[RPBE//rev-vdW-DF2] cyclo[C(CH₂CH₃)(O)CCCHCH](ads) + O(ads) → cyclo[C(CH₂CH₃)(O)CCCCH](ads) + OH(ads) on Ru(10-15) (remark: not checked against measurements): reaction energy at infinite separation of the adsorbed species = 0.42 eV
[PBE0-D3(BJ)//ωB97X-D3(BJ)] the gas-phase dissociative electron attachment e⁻ + SiCl2(NH2)2 → SiCl(NH2)2 + Cl⁻ (remark: not checked against measurements): thermochemical reaction threshold ΔE(0 K) = 1.31 eV
[transition-state theory on HSE06-D3(BJ)//r2SCAN+rVV10] model SiOCH: methylated a-SiO₂, 2.8 Si-CH₃ nm⁻², 1.4 OH nm⁻², reaction O-H* + MoO2Br2 → O-MoO2Br* + HBr, surface cell area 1.45 nm², p = 10 Pa (remark: r2SCAN+rVV10 missed its lab check on sticking probabilities; one patch of a glass that a learned potential made; the slab may have a lower form): log10 of the net rate per site in s⁻¹ at 150 °C, ignoring competing reactions = -1.2, log10 of the net rate per site in s⁻¹ at 250 °C, ignoring competing reactions = -1.2, log10 of the net rate per site in s⁻¹ at 350 °C, ignoring competing reactions = -1.2, log10 of the net rate per site in s⁻¹ at 450 °C, ignoring competing reactions = -1.2
[PBE0-D3(BJ)//ωB97X-D3(BJ)] gas-phase conversion of WF₆ to W(SiHCl₂)F₅ via silylation by SiH₂Cl₂ with release of HF (remark: not checked against measurements): ΔH_rxn at 298 K = 148.9 kJ/mol
[PBE0-D3(BJ)//ωB97X-D3(BJ)] gas-phase dissociative electron attachment e⁻ + GaMe(NEt2) → Ga(NEt2) + CH3⁻ (remark: not checked against measurements): thermochemical reaction threshold ΔE(0 K) = 1.19 eV
[r2SCAN+rVV10//rev-vdW-DF2] the reaction OH* → H* + O* on Al-terminated RuAl(100) precovered with 20.5 O per nm², 1.07 nm² cell (remark: not checked against measurements; the surface itself rearranges; the layer rearranges into a higher form than its reference, and a lower one may exist; an adsorbed state may be short-lived; the layer has a lower arrangement that the search missed; may include a further rebuilding of the surface): reaction energy at infinite separation of the adsorbed species = 0.64 eV
[r²SCAN] silicon dangling bond (three carbon neighbors) with added fluorine near the interface between SiO₂ and the (1-100) face of 4H-SiC, 4H-SiC side, 0.4 Å from interface no. 2 (remark: one site in one model; the site was built around H, so may be tight; a lower structure may be missing; not checked against measurements): binding energy (positive if bound) relative to interstitial F 5.1 Å into the 4H-SiC (Fermi level at the VBM of 4H-SiC) = 4.54 eV, binding energy (positive if bound) relative to interstitial F 5.1 Å into the 4H-SiC (Fermi level at mid-gap of 4H-SiC) = 5.68 eV, binding energy (positive if bound) relative to interstitial F 5.1 Å into the 4H-SiC (Fermi level at the CBM of 4H-SiC) = 4.89 eV
[r2SCAN+rVV10] polar o-ZrO₂ with 6.25% of the cations replaced by Ce, (111) film, -2% epitaxial strain, one Zr₃₀Ce₂O₆₄ SQS supercell: mean Ce charge state from Bader partitioning, positive for electron loss = 2.41 e, mean Zr charge state from Bader partitioning, positive for electron loss = 2.69 e, mean O charge state from Bader partitioning, positive for electron loss = -1.33 e
[PBE0-D3(BJ)] the gas-phase reaction NbCl4Br → NbCl4 + Br (remark: not checked against measurements): bond dissociation enthalpy at 298 K = 217.2 kJ/mol, ΔS_rxn at 298 K and 1 bar = 140 J/(mol K)
[scalar-relativistic PBE0] Be–Ta pair (neutral atoms, isolated), lowest state found, E(AB) − E(A) − E(B) (remark: not checked against measurements; lacks spin-orbit coupling, which matters here): pair interaction energy at an interatomic distance of 1.3 Å = 9.799 eV, pair interaction energy at an interatomic distance of 1.4 Å = 6.451 eV, pair interaction energy at an interatomic distance of 1.5 Å = 4.190 eV, pair interaction energy at an interatomic distance of 1.6 Å = 2.661 eV, pair interaction energy at an interatomic distance of 1.8 Å = 0.687 eV, pair interaction energy at an interatomic distance of 2 Å = -0.706 eV
[transition-state theory on optB88-vdW//r2SCAN+rVV10] Cu(111) (clean surface), reaction C4H10N* + H2 → BuNH2 + H* at a full inhibitor layer of butylamine (bound by BuNH2 → C4H10N* + ½ H2; 6.1 per nm²), surface cell area 1.48 nm², p = 10 Pa (remark: r2SCAN+rVV10 missed its lab check on layers' densities and losses; a higher saddle may lie on the way; an unconfirmed saddle; the saddle may be that of another motion; with estimated vibrations): log10 of the net rate per site in s⁻¹ at 150 °C, ignoring competing reactions = -6.3, log10 of the net rate per site in s⁻¹ at 250 °C, ignoring competing reactions = -4.3, log10 of the net rate per site in s⁻¹ at 350 °C, ignoring competing reactions = -3.0, log10 of the net rate per site in s⁻¹ at 450 °C, ignoring competing reactions = -2.0
[r²SCAN] diffusion of the pair of substitutional Ge and a vacancy on Si sites along the Σ19 (331)[1-10] symmetric tilt grain boundary in diamond-cubic Si, charge 0 (remark: not checked against measurements; not relaxed in its magnetic state): migration energy barrier in the [1-10] direction = 1.51 eV, migration energy barrier in the [11-6] direction = 1.98 eV, minimum migration barrier over directions, relative to the bulk value = 0.99 eV, migration barrier in the easiest direction minus the bulk's, plus the segregation energy = -0.10 eV